Simulation summary

As measured, Si (Si-III (gamma), cubic, Ia-3) has a density of 2.559 g/cm³ (metastable, after pressure release). When Si-III (uniaxial [110] strain of +3%) is calculated with DFT (r2SCAN), the ρ is 2.492 g cm⁻³, the average nearest-neighbor distance ⟨d_NN⟩ is 2.324 Å, the d_min(Si–first shell) is 2.320 Å, the maximum distance from Si to its first-shell neighbors is 2.441 Å and the strain averaged over the two transverse directions is -0.531 %.
We ran SevenNet-0 (machine-learned potential) on orthorhombic TiMo5NiPt [Pmm2] and found that its wavenumber of the lowest-lying optical phonon at the Brillouin zone centre (negative if imaginary) is 84.03 1/cm.
We ran hybrid DFT (HSE06) on tetragonal Ti3MoCo2Cu2 [P4mm] (remark: without LO-TO splitting) and found that its maximum zone-center phonon frequency (no LO-TO splitting) is 336 1/cm.
When hexagonal InGaO3 [P63/mmc] is calculated with DFT (PBEsol), the heat of formation is -1.8 eV atom⁻¹.
We ran DFT (r2SCAN) on orthorhombic Ta3W3Mo2 [Immm] (uniaxial [001] strain of +2.4%) and found that its volume per atom is 17 Å³ per atom.
We ran hybrid DFT (HSE06) on hexagonal Rb4KNaBi2 [P-6m2] and found that its calculated minimum direct band gap is 0.343 eV.
We ran r²SCAN+rVV10 on SnSi5C6 [R3] (-1% uniaxial strain along [0001]) and found that its conduction-band effective mass is 0.38 m_e.
We ran PBEsol+DMFT on MnPdGa2 [P4/mmm] (remark: not the ground state) and found that its maximum dynamically screened moment of a d shell in the paramagnetic state is 2.345 μ_B and its largest instantaneous d-shell magnetic moment is 2.834 μ_B.
When tetragonal Ba2WCuO6 [I4/mmm] is calculated with DFT (LDA) (remark: doubtful: the run may have ended in a false, metastable or unconverged electronic or spin state), the magnetic moment per atom is 0.0 μ_B/atom.
When monoclinic Sc5S6 [C2/m] is calculated with OFR2, the density of states within about 0.4 eV of the Fermi energy is 0.421 states/eV per atom.
We ran MACE-MPA-0 (machine-learned potential) on ScIrFeB2 [I-4m2] and found that its bulk elastic modulus is 175 GPa.
When V2Sn3S6Se4 [P3m1] (+3% uniaxial strain along [11-20]) is calculated with DFT (LDA) (remark: doubtful: the cells may differ in a second way, such as a distortion that only some of them made, so their differences needn't come from the stated change), the density of states within about 0.4 eV of the Fermi energy is 0.398 states/eV per atom.